Calculated properties

monoclinic ordered Al0.5In1.5GeS (C2) (at the lattice parameters of AlIn3Si2S2) was studied in HSE, where its calculated band gap equals 1.12 eV. monoclinic ordered CaMg0.5Cd1.5Sb2 (Cm) was studied in GGA-PBEsol, where its bulk modulus equals 45 GPa. Within revPBE0+SOC, orthorhombic ordered Ga0.5Al0.5P0.25Sb0.75 (Fmm2) is found to have a shear modulus (Hill average) of 37.64 GPa, a Young's modulus (Hill average) of 93.49 GPa, a highest zone-centre vibration of the computed cell of 395.9 cm⁻¹, a Poisson's ratio (Hill average) of 0.242, a Vickers hardness (empirical estimate) of 5.684 GPa and a longitudinal speed of sound in a polycrystal of 4.937 km/s. tetragonal Ca5Ga (P4/mmm) was studied in MACE-MPA-0 (machine-learned potential) (remark: without LO-TO splitting), where its highest zone-center phonon frequency equals 159 cm⁻¹.